First-principles data

Calculations on Sc3Sb2Se [P-3m1] with r²SCAN+rVV10 yield a volume of 23 Å³/atom.
With DFT-r2SCAN, we obtain for BaVN2 [P4/nmm] a bulk modulus of 105 GPa.
Calculations on a neutral Zn vacancy in Ba2ZnN2 [I4/mmm] with DFT-r2SCAN yield a change of the net moment by a vacancy of 2.05 μB.
Calculations on the (01-15) surface of Pr2Rh3Ge [R-3m] with DFT-r2SCAN yield a work function of 3.2 eV.